First-principles data

compound  space group  system  functional  remark  result
HfZrO4  Pc  Si on Hf's site next to Ta on Hf's site, polar orthorhombic phase, Hf and Zr in alternate (001) planes, charge 0, spin 1/2, about C1 symmetry, nucleus: O with 2 Zr at 2.08 to 2.13 Å and 1 Ta at 2.14 Å, 2.14 Å from the atom with the most spin  r²SCAN on HSE06 geometries  this charge is never the stable one; in a test radical the isotropic part was over 25% off the all-electron value  ¹⁷O isotropic hyperfine coupling constant -2.60 MHz; ¹⁷O dipolar hyperfine coupling T (A∥ = a_iso + 2T) -3.97 MHz
oxygen vacancy with incorporated sulfur near the interface between amorphous HfO2 and the amorphous In3GaZn2O8 beneath it  -  a-In3GaZn2O8 side of interface 1, d = 0.5 Å  HSE  one site in one model; the glass itself may hold the carrier; includes a wider rearrangement of the stack; this method missed its lab check  thermodynamic charge-state transition energy (+6/0) measured from the valence band top of amorphous In3GaZn2O8 1.58 eV
the reaction AlH(acac)* → AlH* + acac* on Al/Cu-terminated θ-CuAl2(101)  -  acac: acetylacetonate  RPBE//rev-vdW-DF2  -  barrier height from the adsorbed reactant to the transition state 0.86 eV
bimolecular gas-phase exchange Ga(C2H5)2(CH3) + Al(CH3)3 → Ga(C2H5)(CH3)2 + Al(C2H5)(CH3)2  -  -  ωB97X-D3(BJ)  -  Δ_rS(298 K, 1 bar) 17.7 J/(mol K); reaction zero-point energy change ΔE_ZPE 0.3 kJ mol⁻¹
4H-SiC  -  As_{Si}–Cl_{C}, Si_h–C_k site pair, total magnetization 1 μ_B (q = +3) and 0 μ_B (q = +2)  DD-r²SCAN  the pair isn't bound at some charges; such values missed their lab check  Franck–Condon energy E_FC in final charge state +3, from the ground-state geometry of initial charge state +2 0.56 eV; electron–phonon coupling strength (Huang–Rhys factor) in charge state +3, from the geometry of charge state +2 19; effective phonon energy ħΩ in charge state +3, along the +3/+2 configuration coordinate 26 meV; Franck–Condon energy E_FC in final charge state +2, from the ground-state geometry of initial charge state +3 0.54 eV; electron–phonon coupling strength (Huang–Rhys factor) in charge state +2, from the geometry of charge state +3 14; effective phonon energy ħΩ in charge state +2, along the +3/+2 configuration coordinate 35 meV
S adsorbed on clean Ru(10-10), coverage 13.1 nm⁻²  -  A = 0.92 nm² per surface cell  rev-vdW-DF2//r²SCAN+rVV10  a rebuilt layer, which a real surface needn't reach; r2SCAN+rVV10 missed its lab check on level shifts; r2SCAN+rVV10's magnetism here may be an artefact  work function 5.40 eV; Φ(modified) − Φ(unmodified) 0.39 eV
O3* dissociation to O2* + O* on PF3/Ir(111) with 2.9 PF3 species/nm²  -  lateral cell area: 1.03 nm²  rev-vdW-DF2  this method missed its lab check on clean surfaces' barriers; a stray imaginary mode, so a lower structure may lie near; an adsorbed state may be short-lived; it may split as it lands; no saddle, as the path falls straight to the products; the top lies below the separated reactants or products  barrier along the proposed path, relative to the adsorbed reactant -0.02 eV
amorphous InZnO_x (In/Zn = 1/2)  -  Zn atom (neighbours O at 1.94, 1.98 and 1.99 Å; H at 1.67 Å; nearest metal Zn at 2.98 Å; 1.67 Å from the defect) at an O vacancy holding one H (charge -1; as H on metal; the missing O was bonded to 3 In and 1 Zn; nearest metals In at 2.2 Å, In at 2.2 Å, Zn at 2.3 Å, In at 2.3 Å and In at 3.1 Å)  LAK on r²SCAN geometries  such values missed their lab check; a learned potential made the glass; it may ionize in a larger cell; metals trap two of the electrons, and in HSE06 such forms are almost never as stable as charge +1  ⁶⁷Zn quadrupole coupling constant (C_Q) 24.5 MHz; asymmetry η_Q of the quadrupole coupling tensor 0.35
H-passivated InN(0001), except at the reaction site  -  reaction Ga(C2H5)3(g) + NH2* → NH(Ga(C2H5)2)* + C2H6(g) (exchange with a surface group; the two bonds swap partners) at a surface In atom, θ_H = 0.75 ML, neighbouring In site occupied by H, cell area 1.30 nm²  r²SCAN+rVV10  not checked against measurements; the surface rearranged as it relaxed  E(separated products) − E(separated reactants) -1.04 eV; product-complex energy relative to the separated reactants (products adsorbed, not yet desorbed) -1.53 eV; desorption energy of the gaseous product 0.49 eV
hexagonal BN  -  N_{B}–N_{B}, at the measured lattice, charge -1, spin 1/2, about C1 symmetry, nucleus: B with 3 N at 1.46 to 1.49 Å, 2.5 Å from the atom with the most spin  r²SCAN on HSE06 geometries  a lower, rearranged state exists  nuclear quadrupole coupling constant of ¹¹B 2.92 MHz; integrated spin magnetization in the atom's Voronoi volume 0.016 electrons
amorphous Ga-Zn oxide (Ga:Zn = 1:1)  -  O atom (bonded to 1 Ga and 2 Zn; 3.03 Å from the defect) at an O vacancy holding one H (charge -1; as H on metal; the missing O was bonded to 2 Ga and 1 Zn; nearest metals Ga at 1.9 Å, Zn at 2.1 Å, Ga at 2.6 Å, Zn at 3.0 Å and Zn at 3.1 Å)  r²SCAN  such values missed their lab check; a learned potential made the glass; metals trap two of the electrons  ¹⁷O C_Q 5.71 MHz; asymmetry η_Q of the quadrupole coupling tensor 0.60
bixbyite In2O3  #206  Ti_{In}–Zn_{In}, charge +1, spin 1/2, on the In site with 6 O at a mean 2.19 Å and the In site with 6 O at a mean 2.19 Å, about C1 symmetry, nucleus: Ti with 6 O at 1.88 to 2.16 Å, part of the defect, 5.7 Å from the atom with the most spin  r²SCAN on HSE06 geometries  not checked against measurements; a lower, rearranged state exists  ⁴⁷Ti quadrupolar coupling constant -23.4 MHz